First-principles data

Ba3MnSb2O9 in C2/c / DFT-HSE06 / high-frequency dielectric constant 3.81 / refractive index n 1.95 / birefringence Δn 0.036 / reflectance in the transparent region below the gap 0.104 / electronic polarizability volume 25.6 Å³ per formula unit
CaCuP in P63/mmc / r2SCAN+SOC (remark: The undoped crystal's own electrons and holes change the coefficient by 10 μV/K or more up to 10¹⁹ per cm³ at 300 K, up to 10²⁰ at 600 K and up to 10²⁰ at 900 K, and the second set's often at heavier doping and lower temperature too. Those values hang on the overlap, and on giving electrons and holes the same relaxation time. r2SCAN can close a real gap. HSE06 gives these bands a gap of 0.40 eV) / undoped Seebeck coefficient at 300 K 13 μV K⁻¹ / undoped Seebeck coefficient at 600 K 21 μV K⁻¹ / undoped Seebeck coefficient at 900 K 24 μV K⁻¹